Calculated properties

Compound & System & Theory & Remark & Result \\
\hline
SiO2 (amorphous, surface OH: 4.1 nm⁻²) & band of the antisymmetric C-H stretch of CH3 bonded to C (2 modes per cell) at the reacting site after the step O-H* + Si(nPr)Cl3 → O-Si(nPr)Cl2* + HCl, supercell cross-section 1.5 nm² & PBEsol & not checked against measurements; one small patch, and a learned potential made the glass; the product may have lower forms & infrared intensity per cell for polarization perpendicular to the surface 16 km/mol \\
clean Si(111)-2×2 with adatoms & band of the antisymmetric Sn-H stretch of SnH3 bonded to Si (2 modes per cell) at the reacting site after the step SnH4(g) → SnH3* + H* (at an adatom and the nearest rest atom (bare Si and bare Si)), supercell cross-section 1.5 nm² & PBEsol & not checked against measurements; the product may have lower forms; rough, from few k-points & infrared band strength per cell, summed over the two in-plane axes 510 km/mol \\
β-Si3N4(0001) with 6.0 NH2/nm² and 6.0 NH/nm² & band of the bend of NH bonded to two Si (the higher in wavenumber of 2 such; one mode per cell) at the reacting site before the step N-H* + SiMe2(NMe2)2 → N-SiMe(NMe2)2* + CH4, supercell cross-section 1.5 nm² & PBEsol & not checked against measurements & infrared intensity per cell for polarization perpendicular to the surface 8.3 km/mol \\